We ran rev-vdW-DF2 on B_i beneath the ferromagnetic Ni(100) surface (1.8 B atoms/nm², most stable site up to 2.15 Å deep) (remark: a host atom moved far off its site) and found that its B height above the topmost atoms of the clean surface is -0.88 Å, its distance between B and the closest Ni atom is 1.91 Å, its q_Bader(B) is 0.02 e and its shift in the total slab moment is -2.1 Bohr magnetons.